r²SCAN+rVV10 run on SnLa2N (space group Cccm) finished: D(EF) = 0.38 per eV per atom
r2SCAN run on Li4Sc3InS8 (space group R-3m) finished: energy spacing of the two uppermost valence bands = 0.00 eV
r2SCAN run on Ni6Dy3Si2 (space group Im-3m) (remark: 4f levels left out) finished: computed VBM–CBM gap = 0.00 eV
r²SCAN+U run on GaFeCaO4 (space group Cmcm) finished: zz component of the Ca electric-field-gradient tensor in its principal axis system = 2.10 ×10²¹ V/m², Ca quadrupolar asymmetry parameter ηQ = 0.82, magnitude of CQ(Ca) = 2.07 MHz, highest zero-field quadrupole resonance frequency of the Ca nuclei = 0.411 MHz, zz component of the Fe electric-field-gradient tensor in its principal axis system = -6.08 ×10²¹ V/m², Fe quadrupolar asymmetry parameter ηQ = 0.96
r2SCAN run on CoInTaS3 (space group P21/m) finished: free-carrier plasma frequency = 1.32 eV, root mean square (RMS) electron velocity on the Fermi surface = 2.62 ×10⁵ m/s, product of electrical resistivity ρ and carrier mean free path λ = 78.6 ×10⁻¹⁶ Ω m², ħω_p,min = 0.67 eV, plasma frequency along the direction where it is highest = 1.93 eV, product of resistivity and electron mean free path along the most favourable axis = 40.3 ×10⁻¹⁶ Ω m²
r²SCAN+rVV10 shifted to the HSE06 gap run on C12H9NO3S2 (space group P-1) finished: n∞ = 1.94, electronic dielectric constant = 3.77, refractive index at 589 nm = 2.08, Δn (long-wavelength limit) = 0.549, birefringence at 589 nm = 0.770, Abbe value = 6.1
r2SCAN run on Zn2MgBaSi2 (space group P-3m1) finished: bulk modulus B0 = 58 GPa
r2SCAN run on Cs2Al2O9As2 (space group P-1) finished: elastic stiffness C11 = 61.8 GPa, elastic stiffness C12 = 13.7 GPa, elastic stiffness C13 = 18.6 GPa, elastic stiffness C22 = 88.4 GPa, elastic stiffness C23 = 16.7 GPa, elastic stiffness C33 = 36.7 GPa